Within DFT-r2SCAN, Cl at the Σ7(111) twist GB in fcc Cu (one solute per 1.16 nm² of GB, occupying the most loosely packed Cu site) (remark: this method missed its lab check) is found to have a segregation energy from a substitutional site in bulk Cu (negative if bound) of -0.61 eV.